{"formula": "PbCdSe2", "sg": "#186", "xc": "rSCAN", "remark": "doubtful: it includes the strain energy of another functional's geometry", "E_form [eV atom⁻¹]": -0.62}
{"formula": "Sc5SnTe5(100) surface", "sg": "#12", "case": "thickness t = 12.2 Å", "xc": "r2SCAN+SOC", "DOS within ~0.2 eV of EF [states/eV per atom]": 0.417}